Computed values

An O atom (bonded to C; O-C 1.15 Å; one of 2 alike) of intact adsorbed Co(CO)3(NO) on p(2×2) asymmetric-dimer reconstruction of clean Si(100) (at a coverage of 0.85/nm²) was studied in r2SCAN ΔSCF on r2SCAN+rVV10 geometries (remark: not checked against measurements), where its initial-state contribution to the oxygen 1s chemical shift from oxygen bonded to carbon in Co(CO)₃(NO) vapour equals -0.07 eV.
the step N₂H₄* + Cl* → NH₂NH* + HCl* on Mo(110) with a preadsorbed Cl coverage of 5.3 nm⁻² (1.12 nm² surface supercell) was studied in RPBE//rev-vdW-DF2 (remark: the layer rearranges into a higher form than its reference, and a lower one may exist; the clean surface's value is doubtful), where its ΔE_a,app (covered − clean), with gas-phase reference states equals 0.18 eV.
Within r2SCAN + T-matrix and Boltzmann transport, a Fe-for-Ga substitution in monoclinic gallia (octahedral Ga site, charge +2, 3 unpaired electrons, no free-carrier scattering, 1e20 defects/cm³) (remark: this method missed its lab check on dopants that give free carriers; the defect's scattering is probably a little low; leaves out scattering by the defect's spin or reorientation; the change in the bonds probably reaches beyond the atoms calculated) is found to have a mean phonon relaxation rate due to defect scattering at 1.5 THz of 2.5 ns⁻¹, a mean phonon relaxation rate due to defect scattering at 2 THz of 8.6 ns⁻¹, a mean phonon relaxation rate due to defect scattering at 3 THz of 35 ns⁻¹, a mean phonon relaxation rate due to defect scattering at 4 THz of 62 ns⁻¹ and a mean phonon relaxation rate due to defect scattering at 6 THz of 76 ns⁻¹.
A Sn–F defect pair (Sn_Ga–Fᵢ) in InGaZnO₄ (IGZO) in P2/m (Ga and Zn ordered in rows, charge +1, spin 1/2, about Cs symmetry, nucleus: In with 6 O at 2.16 to 2.26 Å, 5.15 Å from the atom with the most spin) was studied in DD-PBE0 on HSE06 geometries (remark: the isotropic part lacks core polarization), where its isotropic part of the ¹¹⁵In hyperfine interaction equals -8.30 MHz and its anisotropic ¹¹⁵In hyperfine interaction constant b (A∥ = a + 2b) equals 0.09 MHz.
Within B2GP-PLYP-D3(BJ)//ωB97X-D3(BJ), the gas-phase dissociative ionization e⁻ + SiF2(OSiMe3) → SiF(OSiMe3)⁺ + F + 2 e⁻ (remark: not checked against measurements) is found to have a 0 K thermochemical threshold energy of 13.54 eV.
Within r2SCAN + Boltzmann transport with a constant relaxation time, NaSi₆ in Cmcm (r²SCAN geometry, a < b < c setting) (remark: this method missed its lab check on Hall coefficients for a constant mean free path; so anisotropic that a polycrystal's value can lie far from the mean) is found to have an ordinary low-field Hall coefficient R_H for B ∥ a at 295 K (negative for electrons) of -14.1 ×10⁻¹⁰ m³/C, an ordinary Hall coefficient R_0 at 295 K in a weak field parallel to b (negative for electron-like carriers) of -3.17 ×10⁻¹⁰ m³/C, a low-field ordinary Hall coefficient R_H at 295 K for B ∥ c of -1.49 ×10⁻¹⁰ m³/C and a directionally averaged low-field Hall coefficient R_0 at T = 295 K of -6.26 ×10⁻¹⁰ m³/C.
a slab model of the monoclinic HfO₂ (1̄11) surface (P21/c, free-standing, 5 cation layers) (H₂O adsorbed on both faces, 1 per 44 Å² on each) was studied in r2SCAN+rVV10 (remark: this method missed its lab check), where its surface energy σ (mean of both faces, relative to the crystal and free H2O at 0 K) equals 0.87 J/m² and its E_ads per H₂O on the clean slab (negative if exothermic) equals -1.718 eV.
Within ωB97M(2) with measured sublimation enthalpies and rev-vdW-DF2's formation energy of the solid, the reaction MoCl5(g) + 13/2 Si2Cl6(g) → MoSi2(s) + 11 SiCl4(g) (remark: the same calculation in ωB97M-V missed its lab check) is found to have a 298 K reaction enthalpy of -7.24 eV.
Within HISS, a-InGaZnO (In:Ga:Zn = 3:1:2) with one O atom replaced by F (at an O site with original In–O bond lengths of 2.09, 2.10 and 2.15 Å) (remark: a learned potential made the glass; not checked against measurements; one site in one model) is found to have a reaction energy ΔE for V_O (charge 0) + ½F₂ → filled site (charge +1) with E_F at the conduction band minimum (negative if favourable) of -4.55 eV and a reaction energy ΔE for V_O (charge +2) + ½F₂ → filled site (charge +1) with E_F at the conduction band minimum (negative if favourable) of -4.22 eV.
the reaction Cu(cyclo[CCH2CH2CHCHCH2CH2CH])(hfac)* → Cu(hfac)* + cyclo[CCH2CH2CHCHCH2CH2CH]* on Al-terminated θ-CuAl2(001) (hfac: hexafluoroacetylacetonate) was studied in RPBE//rev-vdW-DF2 (remark: this method puts whole depositions too far uphill; the surface itself rearranges), where its reaction energy relative to isolated adsorbed species, without coadsorbate interactions equals -0.57 eV.
Within HISS, In on Hf's site near the interface of amorphous HfO2 on amorphous InGaZn4O7 (0.7 Å into the amorphous HfO2 from interface 1, at a site bonded to 5 O) (remark: one site in one model; the same calculation in HSE06 missed its lab check) is found to have a disproportionation energy U_eff for 2 D^q → D^(q+1) + D^(q−1), q = 0 of -0.24 eV.
The etch step *InF4 + *O + HF(g) + HF(g) → *InF4-F + *O-H + HF(g) (HF splitting its H-F bond over InF4 and O, with a second HF as the proton's relay) on fluorinated bixbyite In2O3(111), with 10.1 F per nm² (1.78 nm² cell) was studied in rev-vdW-DF2//r2SCAN+rVV10 (remark: not checked against measurements; the surface has many forms, and lower ones may exist), where its reaction energy ΔE = E(separated products) − E(separated reactants) equals -0.71 eV, its energy of reaction from the isolated reactants to the adsorbed products, without desorption equals -1.47 eV and its desorption energy of the volatile product equals 0.77 eV.
heavily Sb-doped 4H-SiC (P6_3mc) with 6.25% substitution on the Si sublattice (3.0×10²¹ cm⁻³) (neutral dopant in a periodic supercell, quasi-cubic site with 4 C neighbors, undoped r2SCAN lattice parameters, 3m site symmetry, without SOC) was studied in LAK on r2SCAN geometries (remark: not checked against measurements; another form is close in energy, and other methods may prefer it), where its penetration of the Fermi level into the rigid conduction band of the undoped host filled with as many electrons equals 0.533 eV and its density of states at the Fermi energy for a rigid-band model of the pristine host with equal electron density equals 1.1e+22 per eV per cm³.
Within harmonic transition-state theory on rev-vdW-DF2, Al(N(CH₃)₂)F* and F* formation from Al(N(CH₃)₂)F₂* on the IrAl(110) surface terminated by aluminum and iridium (remark: this method missed its lab check on barriers) is found to have a log10 of the forward rate constant in s⁻¹ at 200 °C of 3.6, a log10 of the forward rate constant in s⁻¹ at 300 °C of 5.3, a log10 of the forward rate constant in s⁻¹ at 400 °C of 6.5, a common logarithm of the rate constant of the back reaction in s⁻¹ per site, at 300 °C and unit coverages of 10.8 and a reactive sticking coefficient at 300 °C (log10) of 0.0.
a free-standing (-101) film of 8 cation layers cut from monoclinic (P21/c) ZrO2 (in-plane lattice relaxed, with areas as cut, bare) was studied in one-shot HSE06 on r2SCAN+rVV10 orbitals and geometries (remark: not checked against measurements; the k-mesh can miss a band edge), where its EA (bulk band edge, mean of both faces) equals 2.25 eV.
The reaction N-H* + Ru(EtCp)2 → N-Ru(EtCp)* + EtCpH (Ru(EtCp)2 = bis(ethylcyclopentadienyl)ruthenium) at a full inhibitor layer of pivalic acid (bound by tBuCOOH + NH2* → C5H9O2* + NH3; 3.4 per nm²) on amorphous Si₃N₄ with 4.3×10¹⁴ cm⁻² NH₂ and 4.3×10¹⁴ cm⁻² NH (1.16 nm² periodic slab, gas held at 10 Pa) was studied in transition-state theory on optB88-vdW//r2SCAN+rVV10 (remark: not checked against measurements; a structure isn't fully relaxed; from a constrained structure, not a true saddle; its edge-sharing tetrahedra may be unusually reactive; one patch of a glass that a learned potential made; the slab has a lower form; with estimated vibrations), where its lg(k/s⁻¹) for the reaction starting from the adsorbed state, 250 °C equals -80.2.